gas-phase ion-pair formation e⁻ + Zr(MeCp)(OMe) → Zr(MeCp)⁺ + OCH3⁻ + e⁻ | CCSD(T)//ωB97X-D3(BJ) (remark: not checked against measurements) | thermochemical threshold energy at 0 K: 9.18 eV
A-type La2O3, (Hf_La–F_O) defect complex, ground-state configuration in each charge state | HSE (remark: the supercell may bias an open shell's anisotropy; not checked against measurements) | change in formation energy at a hydrostatic volume change of -1.5% (charge -1, Fermi level at the valence band top): 19 meV | change in formation energy at a hydrostatic volume change of +1.5% (charge -1, Fermi level at the valence band top): -43 meV | change in formation energy at +2% biaxial strain in the (001) plane (charge -1, Fermi level at the valence band top): -276 meV | change in formation energy at -1% strain under uniaxial stress along [100] in the most favourable orientation (charge -1, Fermi level at the valence band top): -67 meV | change in formation energy at +1% strain under uniaxial stress along [100] in the most favourable orientation (charge -1, Fermi level at the valence band top): -94 meV
amorphous InGaZnO_x (In/Ga/Zn molar ratio 5/1/6), O atom (of a hydroxyl; neighbours Zn at 2.01 Å (which has 4 O), In at 2.21 Å (6 O), In at 2.22 Å (6 O); H at 0.984 Å; 0.98 Å from the defect) at interstitial H (charge +1; as a hydroxyl; nearest metals Zn at 2.4 Å, Ga at 2.5 Å, In at 2.7 Å, In at 2.7 Å and In at 3.0 Å) | r²SCAN with half a core hole (remark: such values missed their lab check; a learned potential made the glass; includes a lasting rearrangement of the glass) | shift of the onset of the O K-edge absorption (relative to the same atom without the defect): 1.66 eV | shift of the centroid of the O K-edge absorption (relative to the same atom without the defect): 1.42 eV
an extra Rh atom in amorphous SiOₓ with x = 1.75, charge -1, mean over cells' lowest sites | r²SCAN (remark: the glass is a bond-switching model) | net spin moment: 0.0 μB
Ag3Sn (Pmmn), D0a, b < c < a, uniaxial tension along [001], other stresses relaxed | r²SCAN | volume change (at 1% tensile strain): 0.3 % | volume change (at 2.5% tensile strain): 0.7 % | volume change (at 5% tensile strain): 1.5 % | volume change (at 7.5% tensile strain): 2.2 % | volume change (at 10% tensile strain): 3.2 % | volume change (at 12.5% tensile strain): 4.3 %
LaAlO3 in the amorphous state, reaction Al-O + NH3 → Al-NH2 + H-O of one molecule with one Al-O bond, lowest identified by screening such bonds | r²SCAN on r²SCAN+rVV10 geometries (remark: barely checked against measurements; a learned potential made the glass; probably about 0.2 eV too low, to judge by coupled cluster on molecules; the search is unsure in glasses with a metal) | transition-state energy (relative to the free gas and the empty glass): 0.26 eV
a Ga vacancy near the interface of Si3N4 on the polar faces of Al0.25Ga0.75N, 3.2 Å into the Al0.25Ga0.75N from interface 1, the metal face, (0001), of Al0.25Ga0.75N against Si3N4 | TASK (remark: one site in one model; a metastable level in HSE06; the defect moves or rebonds away from this site; includes a wider rearrangement of the stack; the same calculation in HSE06 missed its lab check) | transition level above valence band of Al0.25Ga0.75N (+3/+2): 0.63 eV
PtHF5 + SiH4 → PtH2F4 + SiH3F (gas-phase ligand exchange) | ωB97X-D3(BJ) (remark: a species has a lower, rearranged form) | Pt-F distance (reacting bond in the first reactant): 1.86 Å | Pt-F Mayer bond order (reacting bond in the first reactant): 0.86 | Hirshfeld charge on the Pt in the first reactant: 0.90 e
diamond (C), (V_C–Be_C) defect complex, overall spin moment 2 μB when the defect charge is -2, 1 μB when it is -3 | r²SCAN (remark: an unsure charge correction) | mass-weighted displacement ΔQ between the charge states (-2/-3): 0.60 amu^½ Å | largest displacement of an atom between the charge states (-2/-3): 0.17 Å
Al(CH3O)(CH3)2 on Al-terminated D0₂₃-ZrAl3(110) | rev-vdW-DF2 (remark: this method missed its lab check; some starts fell apart, so it may be short-lived) | adsorption energy (negative if bound): -1.94 eV | formation energy (against Al(s), CH4(g), H2O(g) and H2(g)): -0.29 eV
Sn6 adsorbed on single-layer 1T-HfS2, lowest-energy flat-lying configuration | r²SCAN+rVV10 | shortest Sn-Sn distance within the cluster: 2.92 Å | shortest distance to a surface S atom: 2.71 Å | net Bader charge on the cluster: 1.40 e | net Hirshfeld spin moment on the cluster: 0.0 μB | adhesion energy against the free cluster frozen in this shape (positive if bound): 2.32 eV
van der Waals bilayer of WSSe in AbA BcB registry with the S sides of its two S-W-Se layers facing each other, strain: +4% biaxial, stacking order: bottom → top, anions: uppercase | DFT-LDA (remark: not checked against measurements) | valence band maximum relative to the vacuum above: -4.570 eV | conduction band minimum relative to the vacuum above: -4.263 eV
V_O in amorphous In-Zn-O (In:Zn = 1:3 at. ratio), 153-atom model no. 1 | HSE06 + transition-state theory with r²SCAN prefactors (remark: a learned potential made the glass; not checked against measurements; corrected for the glass's own relaxation) | log10 of the defect's diffusivity in cm²/s (charge +2, at 100 °C): -20.9 | log10 of the defect's diffusivity in cm²/s (charge +2, at 200 °C): -16.7 | log10 of the defect's diffusivity in cm²/s (charge +2, at 300 °C): -14.0 | log10 of the defect's diffusivity in cm²/s (charge +2, at 400 °C): -12.2
bixbyite Y2O3, (V_Y–N_O) defect complex, charge -3, spin 1/2, on the Y site with 6 O at a mean 2.28 Å, about C1 symmetry, nucleus: O with 4 Y at 2.22 to 2.38 Å, 2.89 Å from the atom with the most spin | DD-PBE0 on HSE06 geometries | isotropic ¹⁷O hyperfine coupling a: -5.40 MHz | axial ¹⁷O hyperfine coupling b (A∥ = a + 2b): -3.22 MHz | quadrupole coupling eQVzz/h of ¹⁷O: -0.98 MHz | net spin on the atom (in its Voronoi cell): 0.020 electrons
an O vacancy with added H near the interface of monoclinic HfO2(001) on amorphous SiO2, 0.2 Å into the monoclinic HfO2 from interface 1 | HISS (remark: one site in one model; the defect moves or rebonds away from this site; includes a wider rearrangement of the stack; its depth differs with its charge; the same calculation in HSE06 missed its lab check) | transition level above valence band of monoclinic HfO2 (+1/-1): 5.21 eV
splitting of Al(CH2CHCH2)(CH3)2* into Al(CH2CHCH2)(CH3)* and CH3* on the Ni2Al3(10-11) surface with aluminum as the outermost layer | r²SCAN+rVV10//rev-vdW-DF2 (remark: this method puts whole depositions too far uphill) | reaction energy (each species adsorbed separately): -0.35 eV
SrTiO3 in the amorphous state, reaction Sr-O + H2 → Sr-H + H-O of one molecule with one Sr-O bond, lowest identified by screening such bonds | PBE0-D3(BJ) on r²SCAN+rVV10 geometries (remark: the same calculation in r2SCAN+rVV10 missed its lab check on reaction energies; a learned potential made the glass; the search is unsure in glasses with a metal; reducing the cations instead may be far more favourable; the attacked bond doesn't fully break) | reaction energy (from the free gas and the empty glass, negative if favourable): -0.14 eV
OH/H-terminated AlN(10-10) (one OH on each top-layer Al, one H on each top-layer N), Si atom (bonded to 4 Cl, and to 2 O of the surface) of intact adsorbed SiCl4, areal coverage of 1.08 per square nanometer | PBEsol ΔSCF on r²SCAN+rVV10 geometries (remark: not checked against measurements; the surface is metastable, as it has a lower form; at best metastable, as a reacted form is lower) | core-level Si 2p3/2 binding-energy shift (relative to Si bonded to 4 Cl in gaseous SiCl4): -2.22 eV
amorphous InGaZnO_x (In/Ga/Zn molar ratio 1/4/1), O atom (bonded to 2 Ga and 1 Zn; 3.97 Å from the defect) at an O vacancy (charge 0; the missing O was bonded to 3 Ga; nearest metals Ga at 1.4 Å, Ga at 1.7 Å, Ga at 2.4 Å, Ga at 3.5 Å and In at 3.6 Å) | r²SCAN (remark: not checked against measurements; a learned potential made the glass; with the core hole its sign may differ) | initial-state O 1s binding-energy shift (relative to its element's mean in the defect-free film): 0.13 eV | initial-state O 1s binding-energy shift (relative to the same atom without the defect): 0.10 eV
(01-12) surface of InF3, ligand transfer F* + Zn(CH3)2 → CH3* + ZnF(CH3), which hands CH3 to a top In atom (originally bonded to 6 F), periodic surface cell, 1.17 nm² in area | RPBE//r²SCAN+rVV10 (remark: not checked against measurements; the product has a lower form) | reaction energy (from the separated reactants to the separated products): 0.65 eV | desorption energy of the gaseous product: 0.96 eV
gas-phase ion-pair formation e⁻ + ZnCl2(SMe2) → ZnCl2⁻ + Me2S⁺ + e⁻ | CCSD(T)//ωB97X-D3(BJ) (remark: not checked against measurements) | thermochemical threshold energy at 0 K: 8.40 eV
monoclinic ZrO2 (P21/c), Y on Zr's site, charge 0, spin 1/2, about C1 symmetry, nucleus: Zr with 7 O at 2.06 to 2.19 Å, 2.19 Å from the atom with the most spin | HSE (remark: a lower, rearranged state exists; the isotropic part is numerically unsure by about 3 MHz; the isotropic part lacks core polarization) | isotropic ⁹¹Zr hyperfine coupling a: 10.0 MHz
α-AlF3(01-12) at its fivefold site, reaction Al(tfac)3* → Al vacancy + Al(tfac)3(g) (tfac = trifluoroacetylacetonate) at a top Al atom (originally bonded to 5 F), 1.92 nm² cell | HSE06-D3(BJ)//r²SCAN+rVV10 (remark: not checked against measurements; a state may be metastable; crowded by its periodic images) | desorption energy of the etch product: 3.08 eV
indium gallium oxide (amorphous, 1 In per 1 Ga), Ga atom (bonded to 4 O; 3.88 Å from the defect) at an O vacancy with one H 3.7 Å away (charge -1; as H on metal; the missing O was bonded to 1 In and 2 Ga; the metals nearest to the vacant site are In at 1.5 Å, In at 2.0 Å, In at 2.4 Å, In at 3.3 Å and Ga at 3.3 Å) | r²SCAN (remark: not checked against measurements; a learned potential made the glass; it may ionize in a larger cell; metals trap two of the electrons, and in HSE06 such forms are almost never as stable as charge +1; without the cell's charged background, about 0.2 eV higher per unit of positive charge; with the core hole its sign may differ) | initial-state Ga 1s binding-energy shift (relative to its element's mean in the defect-free film): -0.35 eV | initial-state Ga 1s binding-energy shift (relative to the same atom without the defect): 0.04 eV